DFT results

F adsorbed on clean diamond C(100)-2×1 with unbuckled dimers, 7.9 atoms/nm², removal of one surface atom as CF2(g), surface unit cell of 1.01 nm²
functional: r²SCAN+rVV10
remark: not checked against measurements; an upper bound; r2SCAN+rVV10's magnetism here may be an artefact
removal energy of the most easily removed site found, with surface species providing any ligands: 8.27 eV